Task: estimate the harmonic transition-state theory on r2SCAN+rVV10//rev-vdW-DF2 result for the bond-breaking step CH₃CH₂OH* → CH₃CH₂O* + hydrogen adatom on rhodium (111) with a preadsorbed PF₃ density of 3.0 nm⁻² (cell cross-section 1.01 nm^2) (remark: the same calculation in rev-vdW-DF2 missed its lab check on clean surfaces' barriers; any barrier to entering the layer is left out; the slab's lower magnetic state isn't used).
Answer: log10 of the reactive sticking probability at 300 °C, assuming no blocking by the layer -0.9

Task: estimate the harmonic transition-state theory on RPBE//rev-vdW-DF2 result for CH₃CH₂OH* dissociation into CH₂CH₂OH* + H* on the Ru(0001) surface at an acac coverage of 2.5 nm⁻² (1.59 nm² cell, acac: acetylacetonate) (remark: any barrier to entering the layer is left out).
Answer: log10 of the reactive sticking probability at 300 °C, assuming no blocking by the layer -16.0

Q: What does harmonic transition-state theory on optB88-vdW//rev-vdW-DF2 give for the reaction Ir(C2H4)2(acac)* → Ir(C2H4)2* + acac* on Ir(211) precovered with 6.6 CH3 per nm² (1.82 nm² cell, acac: acetylacetonate) (remark: the same calculation in rev-vdW-DF2 missed its lab check on clean surfaces' barriers; the barrier may be far too high, as the path may not begin at the reactant's lowest pose; any barrier to entering the layer is left out; DFT didn't follow the whole path; may be too fast, as any rise to the separated fragments isn't counted)?
A: The log10 of the reactive sticking probability at 300 °C, assuming no blocking by the layer is -8.0.